Ca2Nb2O7 (110) covered by PtCoO2 (0001) by r2SCAN+rVV10 (remark: this method failed a lab check: work of separation) => separation work 1.48 J/m2
KI (100)/rhombohedral Al2O3 (01-12) by r2SCAN+rVV10 with HSE06 band edges => Ev(KI) - Ev(Al2O3) 1.41 eV, Ec(KI) - Ec(Al2O3) -2.07 eV
CuGaS2 (110) covered by BeSe (110) by r2SCAN+rVV10 => separation work 1.39 J/m2, minimum atom–atom distance between film and substrate 2.07 angstrom, interface dipole potential step ΔV -0.0295 eV
a-Sc0.6Si0.4O1.7/4H-SiC stack by dielectric-dependent PBE0 (remark: a learned potential made the glass) => theoretical Eg of the dielectric 7.04 eV
Fm-3m Xe(110) on P4/nmm LaCuOSe(100) by r2SCAN+rVV10 => separation work 0.188 J/m2, minimum atom–atom distance between film and substrate 3.53 angstrom, interface dipole potential step ΔV -0.234 eV
In2AsP (110) with a Ti overlayer by DFT-r2SCAN => areal energy density of the interface -1.66 J/m2
K2O (111) covered by Al (110) by r2SCAN+rVV10 with HSE06 band edges (remark: this method failed a lab check: a barrier's change between two metals on one substrate) => Ec − EF at the interface 2.51 eV, EF − Ev at the interface 0.701 eV
ScTi2Ga4 in I4/mmm, #139 by DFT-r2SCAN => ρ 5.92 g/cm^3, E_hull (compound itself excluded from the hull) -7 meV/atom, crystal binding energy relative to isolated atoms 4.11 eV/atom, DOS at EF 0.49 per eV per atom
CuGaS2 (101) covered by Ba2TiO4 (001), lattice match 2 by r2SCAN+rVV10 => separation work 0.882 J/m2, minimum atom–atom distance between film and substrate 1.83 angstrom, interface dipole potential step ΔV -2.83 eV
TiCrC2 in R-3m, #166, no spin by DFT-r2SCAN => theoretical bandgap energy 0.00 eV
GaAs (110) covered by Ni3Se2 (10-11) by r2SCAN+rVV10 (remark: this method failed a lab check: work of separation) => separation work 0.626 J/m2
P-31c Ti6O(10-10) on P63mc GaN(10-10) by r2SCAN+rVV10 with HSE06 band edges (remark: this method failed a lab check: a barrier's change between two metals on one substrate) => Ec − EF at the interface 0.540 eV, EF − Ev at the interface 2.66 eV